First-principles data

Crystal	Space group	Theory	Pb3O4–Ge3O4 mixing energy (P42/mbc endmembers as reference) [meV atom⁻¹]
Pb7Ge5O16	Pm	DFT-r2SCAN	170.0
PbGe11O16	C222	MACE-MPA-0 (machine-learned potential)	79.19